InGeS3 (C2/m) by TASK (remark: doubtful) => harmonic average of the effective mass of holes over crystal directions 0.933 m_0
ScGaAl2N4 (Cmmm), +1% biaxial strain parallel to (100) by PBEsol (remark: without LO-TO splitting) => highest phonon wavenumber at q = 0 (without LO–TO splitting) 719 1/cm